Computed values

With r2SCAN, we obtain for ordered Cd<sub>0.5</sub>Zn<sub>0.5</sub>B<sub>2</sub>S<sub>4</sub> (#81) a magnetic moment of 0.00 μB/atom.